When rutile TiO2 (P4_2/mnm) is calculated with HSE06, the computed band gap is 3.3 eV. Experiment gives it a band gap of 3.0 eV (rutile).
When a 2D slab of hexagonal InGaS2 (P6_3mc) (1L) is calculated with LDA, the formation energy is -0.6 eV per atom.